Calculated properties

With PBEsol on r2SCAN+rVV10 geometries, we obtain for a freestanding (-111)-oriented monoclinic ZrO2 (P21/c) thin film with a thickness of 6 cation layers (bare slab, 1 Sr_Zr + 1 V_O per 44 Å² cell, Sr in the 2nd cation layer) (remark: not checked against measurements; includes a move of the O vacancy to the surface) a dopant formation energy with rock-salt SrO as source and monoclinic ZrO2 as sink of 0.634 eV per Sr and a change in the vacuum level difference across the slab relative to the undoped slab (surface closer to the dopants minus surface farther away) of -0.58 eV.